Calculated properties

compound	system	method	remark	Bader effective charge of an individual O atom at a distance of 2.9 Å from the defect center [e]	Bader effective charge of an individual Hf atom at a distance of 3.0 Å from the defect center [e]	Bader effective charge of an individual O atom at a distance of 3.1 Å from the defect center [e]	O Bader charge (mean of 2 atoms, 3.2 Å from defect centre) [e]	Bader charge on a single O atom at 3.3 Å from the defect centre, the lower of 2 distinct values there [e]	average Bader charge of 2 O atoms 3.3 Å from the defect center (higher-valued of 2 types at that distance) [e]
m-hafnium dioxide	lutetium–vacancy complex (LuHf–VO), net charge -1, at the O lattice position having 4 Hf atoms 2.14 to 2.25 Å away	r2SCAN	the vacancy's electrons may be shared out unevenly	-1.37	2.44	-1.31	-1.30	-1.38	-1.31